r²SCAN on HSE06 geometries predicts that a Li–Li defect pair (Liᵢ–Li_{Ga}) in gallium(III) nitride (GaN) (charge +1, spin 1, about Cs symmetry, nucleus: Ga with 4 N at 1.91 to 1.98 Å and 1 Li at 2.63 Å, 1.98 Å from the atom with the most spin, mean of 2 alike) has a quadrupole coupling eQVzz/h of ⁶⁹Ga of 19.0 MHz and a net spin on the atom (in its Voronoi cell) of -0.006 electrons.